Simulation summary

compound & space group & system & method & specific surface energy [J/m^2] \\
\hline
Ca$_{16}$Ge$_{15}$SiO$_{48}$ & P$\bar{1}$ & (1$\bar{1}$0) slab & r²SCAN & 1.34 \\